Computed values

When triclinic C<sub>6</sub>H<sub>8</sub>N<sub>10</sub>O<sub>10</sub> (#2) (+1% biaxial (001) strain at constant perpendicular cell length) is calculated with HSE06+D3, the mean distance to the nearest neighbour is 1.203 Å, the shortest distance from H to its first shell of neighbours is 1.022 Å and the longest distance from H to its first shell of neighbours is 1.028 Å.
We ran DFT (r2SCAN) on tetragonal HfTi<sub>4</sub>C<sub>4</sub>P (#139) (at the lattice parameters of HfZr<sub>4</sub>C<sub>4</sub>P) and found that its mean distance to the nearest neighbour is 2.190 Å and its mean distance from the Ti site to its 6 nearest neighbours is 2.393 Å.